When Al7P5Sb2 [R3m] is calculated with HISS, the cell volume per atom is 23 Å3/atom. We ran r²SCAN on BaCu2Si [Pmmn, no. 59] and found that its cell volume per atom is 21 Å3/atom.